{"formula": "O vacancy holding one H in amorphous In-Zn oxide (In:Zn = 5:1)", "case": "site average", "xc": "r2SCAN meta-GGA", "remark": "a learned potential made the glass; not checked against measurements; the RPA puts such levels lower in energy; leaves out sites that trap nothing, so probably too deep for the whole film; some of its traps are shallow in r2SCAN, and may ionise in a larger cell", "(+1/−1) charge transition level below the CBM [eV]": -1.30, "EC − ε(+1/-1) after any downhill hop in each charge state [eV]": -1.46}
{"formula": "α-cristobalite SiO2 (101) with silanol number αOH = 4.9 nm⁻² (single silanols)", "case": "C atom (in C12H33N4Ti; bonded to 3 H and C; one of 4 alike) of reacted Ti(NEtMe)4 (turned into C12H33N4Ti (with H from the slab, on O)), adsorbed at an areal density of 0.61/nm²", "xc": "PBEsol ΔSCF on r2SCAN+rVV10 geometries", "remark": "its lab check passed, but had no case like this; other products may be lower", "EB(C 1s) (adsorbate-free surface E_vac = 0, calibrated to one experimental line) [eV]": 290.11}
{"formula": "underdense amorphous InGaZnO4 of density 4.75 g/cm³", "case": "Ga atom (neighbours O at 1.82, 1.83 and 1.90 Å; nearest metal In at 2.99 Å; 1.85 Å from the defect) at an O vacancy (charge +1; the missing O was bonded to 1 In and 1 Ga; nearest metals Ga at 1.9 Å, In at 1.9 Å, In at 3.2 Å, Zn at 3.5 Å and Zn at 3.9 Å)", "xc": "HSE06 on r2SCAN geometries", "remark": "not checked against measurements; a learned potential made the glass; this method's Ga and In couplings were 30 to 70% too small in two measured radicals; the isotropic part lacks core polarization; this form is never the stable one in HSE06", "Fermi contact term of the ⁶⁹Ga nucleus [MHz]": 984, "principal hyperfine parameter Aii(⁶⁹Ga), smallest by absolute value [MHz]": 929, "⁶⁹Ga hyperfine tensor eigenvalue of second-largest magnitude [MHz]": 930, "gallium-69 principal hyperfine parameter A of largest magnitude [MHz]": 1093}
{"formula": "cuprite Cu2O", "case": "tungsten replacing copper", "xc": "r2SCAN meta-GGA", "Bader charge on W for defect charge state q = +1 [e]": 1.43, "Bader charge on W for defect charge state q = 0 [e]": 1.28, "Bader charge on W for defect charge state q = -1 [e]": 1.17}